## amorphous HfO2 with 6.7 OH/nm², reaction [C4H9S]* + GaMe3 → Me* + [C4H9S]GaMe2 (GaMe3 = trimethylgallium) at a full inhibitor layer of butanethiol (bound by BuSH + OH* → C4H9S* + H2O; 3.3 per nm²), less one molecule per cell,, 1.19 nm² cell, gas at 10 Pa
transition-state theory on optB88-vdW//r²SCAN+rVV10 results
remark: not checked against measurements; no saddle was found; one patch of a glass that a learned potential made; the products lie above the transition state; with estimated vibrations
log10 of the net turnover frequency in s⁻¹ at 150 °C, neglecting competing reactions: -16.0
log10 of the net turnover frequency in s⁻¹ at 250 °C, neglecting competing reactions: -11.8
log10 of the net turnover frequency in s⁻¹ at 350 °C, neglecting competing reactions: -9.0

## methylated a-SiO2 slab modeling SiOCH, bearing 2.8 Si-CH3 groups and 1.4 OH groups per nm², reaction O-H* + Cu(hfac)2 → O-Cu(hfac)* + Hhfac (Cu(hfac)2 = bis(hexafluoroacetylacetonato)copper), 2.90 nm² cell, gas at 10 Pa
transition-state theory on ωB97M-V//r²SCAN+rVV10 results
remark: r2SCAN+rVV10 missed its lab check on sticking probabilities; one patch of a glass that a learned potential made; the slab may have a lower form
log10 of the net turnover frequency in s⁻¹ at 150 °C, neglecting competing reactions: -2.8
log10 of the net turnover frequency in s⁻¹ at 250 °C, neglecting competing reactions: -2.5
log10 of the net turnover frequency in s⁻¹ at 350 °C, neglecting competing reactions: -2.5
log10 of the net turnover frequency in s⁻¹ at 450 °C, neglecting competing reactions: -2.5

## clean ruthenium (0001) surface, reaction Ru(tmm)(CO)3 → C7H5O3Ru* + H* (by C-H scission; Ru(tmm)(CO)3 = tricarbonyl(trimethylenemethane)ruthenium) at a full inhibitor layer of 1,3-dimethylimidazol-2-ylidene (bound by IMe → C5H7N2* + ½ H2; 3.8 per nm²), less one molecule per cell,, 1.57 nm² cell
rev-vdW-DF2//r²SCAN+rVV10 results
remark: not checked against measurements; the top may be a constrained point on the way into the layer
saddle-point energy relative to the isolated reactants: 0.09 eV
activation barrier from the adsorbed state: 0.80 eV

## bare TiN(100) slab, reaction Ru(chd)(CO)3 → C9H7O3Ru* + H* (by C-H scission, on the surface's metal atoms; Ru(chd)(CO)3 = tricarbonyl(1,3-cyclohexadiene)ruthenium) at a full inhibitor layer of aniline (bound by aniline → C6H6N* + ½ H2; 4.5 per nm²), less one molecule per cell,, 1.78 nm² cell
optB88-vdW//r²SCAN+rVV10 results
remark: not checked against measurements; other bonds change too
reaction energy with the products still adsorbed, referenced to the separated reactants: 0.86 eV

## clean tungsten (110) surface, reaction MoOCl4 → MoOCl3* + Cl* at a full inhibitor layer of aniline (bound by aniline → C6H6N* + ½ H2; 2.7 per nm²), 1.48 nm² cell
optB88-vdW//r²SCAN+rVV10 results
remark: not checked against measurements
saddle-point energy relative to the isolated reactants: -0.22 eV
activation barrier from the adsorbed state: 2.81 eV
reaction energy with the products still adsorbed, referenced to the separated reactants: -3.14 eV

## amorphous Al2O3 with 7.2 OH/nm², reaction O-H* + SiMe3(NMe2) → O-SiMe3* + HNMe2 (SiMe3(NMe2) = (dimethylamino)trimethylsilane), 1.11 nm² cell, gas at 10 Pa
transition-state theory on HSE06-D3(BJ)//r²SCAN+rVV10 results
remark: not checked against measurements; one patch of a glass that a learned potential made; the slab has a lower form
activation energy from the local Arrhenius slope for gaseous product desorption at 250 °C: 0.74 eV
log10 of the desorption rate constant of the gaseous product in s⁻¹ at 250 °C: 10.1

## hydroxylated m-ZrO2(-111), bridging OH coverage 4.5 nm⁻², reaction O-H* + Mo(cht)(CO)3 → O-Mo(CO)3(cht·H)* (Mo(cht)(CO)3 = tricarbonyl(cycloheptatriene)molybdenum), 1.33 nm² cell, gas at 10 Pa
transition-state theory on optB88-vdW//r²SCAN+rVV10 results
remark: r2SCAN+rVV10 missed its lab check on sticking probabilities; a lower, reacted state exists; includes a rearrangement of the surface; the product can fall back, so it assumes a further step that takes 1 s
log10 of the net turnover frequency in s⁻¹ at 150 °C, neglecting competing reactions: -6.0
log10 of the net turnover frequency in s⁻¹ at 250 °C, neglecting competing reactions: -7.7
log10 of the net turnover frequency in s⁻¹ at 350 °C, neglecting competing reactions: -8.8
log10 of the net turnover frequency in s⁻¹ at 450 °C, neglecting competing reactions: -9.6

## clean copper (111) surface, reaction SiMe2Cl2 → C2H5Cl2Si* + H* (by C-H scission; SiMe2Cl2 = dichlorodimethylsilane), 0.88 nm² cell, gas at 10 Pa
transition-state theory on r²SCAN+rVV10 results
remark: this method missed its lab check on sticking probabilities; with estimated vibrations
log10 of the forward prefactor in s⁻¹ at 250 °C, with the adsorbed state as the initial state: 12.4
log10 of the first-order rate constant for reaction of the adsorbed species, in s⁻¹, at 250 °C: 0.1

## β-Si3N4(0001) with 6.0 OH and 6.0 NH per nm², carrying the product of O-H* + Mo(C6H6)2 → O-Mo(C6H6)(C6H6·H)*, reaction Mo(C6H6)(C6H6·H)* + H2 → MoH(C6H6)(C6H6·H)* + H* (with that H on an atom that held the fragment), 1.50 nm² cell
rev-vdW-DF2//r²SCAN+rVV10 results
remark: not checked against measurements; a higher saddle may lie on the way; a lower path may exist; the slab has a lower form
activation barrier from the adsorbed state: 0.91 eV
saddle-point energy relative to the isolated reactants: 0.83 eV

## model Ru native oxide: disordered RuO2 overlayer on Ru(0001), 3.8 OH per nm², reaction RuCpEt(CO)2 → RuC7H5O2* + C2H5* (RuCpEt(CO)2 = dicarbonyl(cyclopentadienyl)(ethyl)ruthenium), 1.57 nm² cell, gas at 10 Pa
transition-state theory on optB88-vdW//r²SCAN+rVV10 results
remark: r2SCAN+rVV10 missed its lab check on sticking probabilities; its electronic state is in doubt; one patch of a glass that a learned potential made
Arrhenius E_a of the reaction from the adsorbed state at 250 °C: 1.23 eV
log10 of the first-order rate constant for reaction of the adsorbed species, in s⁻¹, at 250 °C: 2.6
log10 of the rate constant of the reverse reaction in s⁻¹ at 250 °C: -4.1
base-10 logarithm of the reactive sticking coefficient, 250 °C: -6.1